DFT results

With DFT (LDA), we obtain for a germanium dopant on a silicon site (Ge_Si) (site 5 of 5) in 15R-SiC (1/35 substitution) (remark: doubtful: it includes the strain energy of another functional's geometry) a substitutional energy of 1.32 eV.

With DFT (LDA), we obtain for a hafnium dopant on a zirconium site (Hf_Zr) in ZrRh3Zn2 (P-3m1, trigonal) (1/6 substitution) (remark: doubtful: it includes the strain energy of another functional's geometry) a substitutional energy of -0.34 eV.

With TM, we obtain for a tantalum dopant on an yttrium site (Ta_Y) in Y2NbIr3 (P63/mmc, hexagonal) (1/12 substitution) (remark: doubtful: it includes the strain energy of another functional's geometry) a substitutional energy of 1.62 eV.

With PET-MAD-S 1.6 (machine-learned potential), we obtain for an aluminum dopant on a copper site (Al_Cu) in Bi2CuO4 (I4/mmm, tetragonal) (1/5 substitution) a substitutional energy of -4.17 eV.

With vdW-DF2, we obtain for a vanadium dopant on a tungsten site in Cr2Ti2WC5 (R-3m, rhombohedral) (1/4 substitution) (remark: doubtful: it includes the strain energy of another functional's geometry) a substitutional energy of -1.29 eV.

Calculations on a titanium dopant on a molybdenum site (Ti_Mo) in Chevrel-phase Mo3Te4 (1/12 substitution) with vdW-DF2 (remark: doubtful: it includes the strain energy of another functional's geometry) yield a substitutional energy of -0.68 eV.

With MS-PBEl, we obtain for an iridium dopant on a hafnium site (Ir_Hf) in rock salt HfC (Fm-3m, cubic) (1/16 substitution) (remark: doubtful: it includes the strain energy of another functional's geometry) a substitutional energy of 4.68 eV.

With PET-OMAD-S (machine-learned potential), we obtain for a gold dopant on a copper site (Au_Cu) (site 3 of 4) in MgY3Cu8 (Cm, monoclinic) (1/24 substitution) a substitutional energy of -0.88 eV.

Calculations on a bromine dopant on a nitrogen site (Br_N) in CuBC4N4 (P-43m, cubic) (1/16 substitution) with DFT (r2SCAN) yield a substitutional energy of 3.38 eV.

With optPBE-vdW, we obtain for a substitutional iridium atom (Ir_Ti) in alpha-Ti (1/36 substitution) a substitutional energy of -1.25 eV.

Calculations on a lithium dopant on a magnesium site (Li_Mg) (next to 1 Bi, 1 In and 10 Mg) in Mg14InBi (P-6m2, hexagonal) (1/42 substitution) with DFT-PBEsol yield a substitutional energy of -0.32 eV.

Calculations on a calcium dopant on an yttrium site (Ca_Y) in YRu2CP (C2/c, monoclinic) (1/6 substitution) with r2SCAN+SOC (remark: doubtful: it includes the strain energy of another functional's geometry) yield a substitutional energy of 1.03 eV.

With AM05, we obtain for a germanium dopant on a bismuth site (Ge_Bi) (site 2 of 4) in SrLa2Bi9 (P4/mmm, tetragonal) (1/18 substitution) (remark: doubtful: it includes the strain energy of another functional's geometry) a substitutional energy of 0.47 eV.

With DFT-PBEsol, we obtain for a zinc dopant on a nickel site (Zn_Ni) in Co2Pd3Ni (Cm, monoclinic) (1/6 substitution) a substitutional energy of -0.70 eV.

Calculations on a rhodium dopant on a tin site (Rh_Sn) in rutile SnO2 (1/16 substitution) with DFT-PBEsol yield a substitutional energy of 3.33 eV.

Calculations on Cd substituting for Al (6-fold site) in Ba3Mg2Al7 (R-3m) (1 in 28) with PET-MAD-S 1.6 (machine-learned potential) yield a substitutional energy of -0.03 eV.

Calculations on an indium dopant on a tin site (In_Sn) (next to 2 Si and 2 Sn) in Sn2GeSi11 (P1, triclinic) (1/4 substitution) with DFT (r2SCAN) yield a substitutional energy of -0.23 eV.

Calculations on a bismuth dopant on a copper site (Bi_Cu) in CuCNS (P63mc, hexagonal) (1/8 substitution) with DFT (LDA) (remark: doubtful: it includes the strain energy of another functional's geometry) yield a substitutional energy of 2.46 eV.

With MACE-MPA-0 (machine-learned potential), we obtain for a copper dopant on a gold site (Cu_Au) in LaAu2Ge2 (I4/mmm, tetragonal) (1/10 substitution) a substitutional energy of 0.07 eV.

With PET-MAD-S 1.6 (machine-learned potential), we obtain for a zirconium dopant on a niobium site (Zr_Nb) (next to 12 Nb, 1 Pd and 1 W) in Nb6WPd (I4/mmm, tetragonal) (1/24 substitution) a substitutional energy of 0.37 eV.

Calculations on an antimony dopant on a germanium site (Sb_Ge) (site 3 of 4) in GeSiC (P1, triclinic) (1/8 substitution) with DFT-PBEsol (remark: doubtful) yield a substitutional energy of 1.09 eV.

Calculations on a cadmium dopant on an aluminum site (Cd_Al) (site 2 of 2) in La9Al3N2 (P-3m1, trigonal) (1/6 substitution) with r2SCAN+SOC (remark: doubtful: it includes the strain energy of another functional's geometry) yield a substitutional energy of 0.17 eV.

With MACE-MPA-0 (machine-learned potential), we obtain for a ruthenium dopant on a cadmium site (Ru_Cd) in CdAs2 (I4122, tetragonal) (1/8 substitution) a substitutional energy of 1.60 eV.

Calculations on a silver dopant on a rhodium site (Ag_Rh) (next to 3 Ir and 9 Rh) in IrRh4 (R-3m, rhombohedral) (1/28 substitution) with optPBE-vdW (remark: doubtful: it includes the strain energy of another functional's geometry) yield a substitutional energy of 1.16 eV.

Calculations on Li substituting for Mg in MgPt6Pd (Fm-3m) (1 in 4) with r2SCAN+SOC (remark: doubtful) yield a substitutional energy of 0.62 eV.

Calculations on a tantalum dopant on a scandium site (Ta_Sc) in Sc2CrPt9 (P4/mmm, tetragonal) (1/4 substitution) with DFT (r2SCAN) yield a substitutional energy of 1.01 eV.

With hybrid DFT (HSE06), we obtain for an indium dopant on a tin site (In_Sn) in full-Heusler NbNi2Sn (1/8 substitution) (remark: doubtful: it includes the strain energy of another functional's geometry) a substitutional energy of -0.02 eV.

With PET-OMat-S (machine-learned potential), we obtain for Ga substituting for Sn (site 2 of 2) in MgSn4Se5 (C2/m) (1 in 12) a substitutional energy of 0.16 eV.

With rSCAN, we obtain for Ge substituting for Si in MgInSiN3 (Cc) (1 in 8) (remark: doubtful: it includes the strain energy of another functional's geometry) a substitutional energy of 2.67 eV.

Calculations on Hf substituting for Ti (16-fold site) in Ti4Ni2O (Fd-3m) (1 in 16) with hybrid DFT (HSE06) (remark: doubtful) yield a substitutional energy of 0.16 eV.

With hybrid DFT (HSE06), we obtain for a hydrogen dopant on an oxygen site (H_O) in CuBiO2 (Immm, orthorhombic) (1/16 substitution) (remark: doubtful: it includes the strain energy of another functional's geometry) a substitutional energy of 3.51 eV.

Calculations on a phosphorus dopant on a nitrogen site (P_N) (site 2 of 3) in YWN3 (Pm, monoclinic) (1/21 substitution) with SevenNet-0 (machine-learned potential) (remark: doubtful) yield a substitutional energy of 1.67 eV.